Calculated properties

Task: estimate the PBEsol result for Co2PtGe2 (space group P4/mbm).
Answer: density of states within about 0.2 eV of the Fermi energy 0.646 states/eV per atom

Task: estimate the WC result for ordered Ta0.5Nb0.5Zn2Tl (space group P4/mmm) (+1% biaxial strain in the (110) plane, other dimensions held).
Answer: density of states within about 0.4 eV of the Fermi energy 0.327 states/eV per atom

Q: What does r2SCAN give for ZnNaCs2F6 (space group Fm-3m) (+0.5% biaxial strain in the (111) plane)?
A: The average volume per atom is 16.6 Å³ per atom.

Q: What does r2SCAN give for Zr2TiMoN4 (space group P2/m) (-1.5% biaxial strain in the (100) plane)?
A: The a-axis lattice constant is 5.400 Å, the b-axis lattice constant is 3.113 Å, the c-axis length is 5.423 Å, the density is 7.381 g/cm3, the average nearest-neighbor distance is 2.175 Å and the shortest Ti nearest-neighbour distance is 2.143 Å.

Task: estimate the AK13 result for GaSF (space group P3m1) (at 0.5 GPa).
Answer: calculated electronic band gap 4.56 eV

Task: estimate the r2SCAN result for Cd8IrCu3 (space group Pm-3m).
Answer: average volume per atom 20.4 Å³ per atom

Q: What does PBEsol give for Lu3La5Sb8 (space group R-3m)?
A: The enthalpy of formation is -1.15 eV/atom.

Task: estimate the r2SCAN result for Bi2Sr5OTe (space group P4/mmm).
Answer: average volume per atom 33.5 Å³ per atom